Simulation summary

crystal & space group & case & method & remark & result \\
\hline
amorphous indium gallium zinc oxide with an atomic ratio of In:Ga:Zn = 5:1:6 & - & Zn atom (bonded to 4 O at 1.91 to 2.10 Å) (the lower in coupling of 2 such), defect-free, quenched sample 3 & r²SCAN with semicore states & such values missed their lab check; a learned potential made the glass & C_Q (e²qQ/h) of ⁶⁷Zn -22.1 MHz \\
the reaction SiCl2I2* → SiCl2I* + I* on Ni-terminated δ-Ni2Si(100) (axes b < a < c) & - & - & optB88-vdW//rev-vdW-DF2 & the same calculation in rev-vdW-DF2 missed its lab check; the barrier may be too low, as DFT didn't follow the whole path & E_a from the adsorbed reactant 0.25 eV; transition-state level on the energy profile, with the gas-phase reactant as zero -1.48 eV \\
the reaction Mo(NH2)(CO)2* → Mo(NH)(CO)2* + H* on Mo/N-terminated β-Mo2N(001) & - & - & harmonic transition-state theory on r²SCAN+rVV10//rev-vdW-DF2 & the same calculation in rev-vdW-DF2 missed its lab check on barriers; the surface itself rearranges & log10(k_f/s⁻¹) at 200 °C -6.4; log10(k_f/s⁻¹) at 300 °C -3.0; log10(k_f/s⁻¹) at 400 °C -0.7 \\
W(110) (clean surface) & - & reaction C3H7Si* → C3H7* + Si* at a full inhibitor layer of trichloro(propyl)silane (bound by Si(nPr)Cl3 → SiC3H7* + 3 Cl*; 1.3 per nm²), 1.48 nm² cell & RPBE//r²SCAN+rVV10 & r2SCAN+rVV10 missed its lab check on layers' densities and losses & activation barrier 1.91 eV \\
low-density amorphous structure of InGaZnO4 at 5.53 grams per cubic centimetre & - & O atom (neighbours Zn at 1.87 Å (which has 4 O), Zn at 1.89 Å (4 O), In at 2.12 Å (5 O); 2.62 Å from the defect) at interstitial H (charge 0; as H on metal; nearest metals Zn at 1.7 Å, In at 2.4 Å, Zn at 2.7 Å, Zn at 3.0 Å and Zn at 3.8 Å) & HSE06 on r²SCAN geometries & a learned potential made the glass; the structure isn't a minimum in HSE06; this form is never the stable one in HSE06 & atomic s spin population ρ_s in the PAW sphere 0.004 electrons; p-projected spin density integrated over the atomic PAW sphere 0.129 electrons \\
gas-phase dissociative electron attachment e⁻ + RuCp(allyl) → RuCp⁻ + allyl & - & - & ωB97M-V//ωB97X-D3(BJ) & not checked against measurements; a ground state's spin is unsure & thermochemical threshold E_th(0 K) 3.31 eV \\
4H-SiC & P6_3mc, hexagonal & (V_C + V_C) complex, 4H polytype, charge -1, spin 1/2, on the quasi-cubic site of C and the quasi-cubic site of C, about C1 symmetry, nucleus: Si with 4 C at 1.88 to 1.89 Å, 3.05 Å from the atom with the most spin & DD-PBE0 on HSE06 geometries & the isotropic part lacks core polarization & isotropic hyperfine constant a(²⁹Si) -26.2 MHz; ²⁹Si dipolar hyperfine coupling T (A∥ = a_iso + 2T) -2.27 MHz \\
Bi/h-BN free-standing monolayer with a pentagon-heptagon grain boundary, tilt angle 21.8°, homoelemental B-B bonds (one Bi atom) & - & where it lands from above, in a periodic sheet of 96 atoms & r²SCAN+rVV10 & the cell has a second, opposite boundary & HOMO level, with the atom-side vacuum level as zero -4.94 eV; LUMO energy referenced to vacuum at the atom-bearing face -3.22 eV \\